## barium gold tin telluride (BaAuSnTe<sub>3</sub>) (P2<sub>1</sub>/m)
r2SCAN+rVV10 results
average QTAIM atomic volume of Ba: 28.6 Å3
average QTAIM atomic volume of Au: 23.7 Å3
average QTAIM atomic volume of Sn: 23.3 Å3
average QTAIM atomic volume of Te: 41.4 Å3

## Sr<sub>2</sub>Au<sub>2</sub>SbP (P-6m2)
r2SCAN+rVV10 results
average QTAIM atomic volume of Sr: 18.9 Å3
average QTAIM atomic volume of Au: 28.2 Å3
average QTAIM atomic volume of Sb: 31.1 Å3
average QTAIM atomic volume of P: 27.0 Å3

## tantalum niobium gallium carbide (Ta<sub>4</sub>Nb<sub>2</sub>Ga<sub>3</sub>C<sub>3</sub>) (C2/c)
r2SCAN results
average QTAIM atomic volume of Ta: 13.8 Å3
average QTAIM atomic volume of Nb: 13.5 Å3
average QTAIM atomic volume of Ga: 18.7 Å3
average QTAIM atomic volume of C: 11.0 Å3

## ScNiSn intermetallic (Pnma)
r2SCAN results
average QTAIM atomic volume of Sc: 11.7 Å3
average QTAIM atomic volume of Ni: 17.9 Å3
average QTAIM atomic volume of Sn: 24.4 Å3

## CsCoCrF6 (C2/m)
r2SCAN+U results
average QTAIM atomic volume of Cs: 37.6 Å3
average QTAIM atomic volume of Co: 9.1 Å3
average QTAIM atomic volume of Cr: 7.4 Å3
average QTAIM atomic volume of F: 14.3 Å3

## CsH2 (C2/m)
r2SCAN results
average QTAIM atomic volume of Cs: 41.6 Å3
average QTAIM atomic volume of H: 15.1 Å3

## C<sub>10</sub>H<sub>16</sub>CdN<sub>6</sub>NiO<sub>2</sub> (C2/c)
r2SCAN+rVV10 results
average QTAIM atomic volume of Cd: 15.2 Å3
average QTAIM atomic volume of Ni: 12.5 Å3
average QTAIM atomic volume of C: 9.1 Å3
average QTAIM atomic volume of O: 13.0 Å3
average QTAIM atomic volume of N: 18.2 Å3
average QTAIM atomic volume of H: 6.2 Å3

## barium iron titanium oxide (Ba<sub>3</sub>Fe<sub>2</sub>TiO<sub>9</sub>) (P-3m1)
r2SCAN+U results
average QTAIM atomic volume of Ba: 20.0 Å3
average QTAIM atomic volume of Fe: 7.2 Å3
average QTAIM atomic volume of Ti: 6.9 Å3
average QTAIM atomic volume of O: 11.9 Å3